{"compound": "rhombohedral Cu6Pd", "space_group": "R-3m", "system": "Pd_Cu^{0} center (site 3 of 3), 28-atom supercell", "method": "r2SCAN+rVV10", "average DOS within approximately ±0.4 eV of the Fermi level [states/eV per atom]": 0.296}
{"compound": "monoclinic In8Sn3", "space_group": "C2/m", "method": "PET-OMat-S (machine-learned potential)", "remark": "doubtful: it relaxed to a cell whose proportions differ from the given one's by over 8%", "V/N [Å³/atom]": 27.8}
{"compound": "tetragonal MgSiTe4Tl2", "space_group": "I-42m", "method": "DFT-HSE06", "formation energy per atom [eV/atom]": -0.48}
{"compound": "orthorhombic S4SnV", "space_group": "Imma", "system": "(110) face, thickness t = 7.4 Å", "method": "DFT-PBEsol", "workfunction [eV]": 5.62}
{"compound": "triclinic Pb2Se5", "space_group": "P1", "system": "Pb_i^{0} center, 35-atom supercell", "method": "DFT-HSE06", "maximum host-atom displacement Δr_max [Å]": 1.097}
{"compound": "tetragonal GeLaORh", "space_group": "P4/nmm", "method": "MACE-MPA-0 (machine-learned potential)", "formation energy per atom [eV/atom]": -2.02}
{"compound": "hexagonal In3ScTi3", "space_group": "P63/m", "system": "(0001) face, thickness t = 4.7 Å", "method": "DFT-PBEsol", "computed E_gap [eV]": 0.00}
{"compound": "monoclinic GaO5SrTa", "space_group": "C2/c", "system": "(110) face, thickness t = 10.4 Å", "method": "SCAN+rVV10", "conduction band minimum below the vacuum level [eV]": 1.97}
{"compound": "trigonal Al2As2BP", "space_group": "P3m1", "system": "(11-20) face, thickness t = 9.4 Å", "method": "HISS+SOC", "computed E_gap [eV]": 1.29}
{"compound": "ZnCP2", "space_group": "I-42d", "method": "DFT-r2SCAN", "hole effective mass mh* harmonically averaged over directions [m0]": 0.379}
{"compound": "trigonal NbS6Sn2", "space_group": "P-31m", "method": "rVV10", "bulk modulus B0 [GPa]": 36}
{"compound": "Hf3Zr5N8", "space_group": "P-1", "system": "C substituting for N (site 2 of 4), 1 in 16", "method": "DFT-r2SCAN", "ΔE_sub [eV]": 1.29}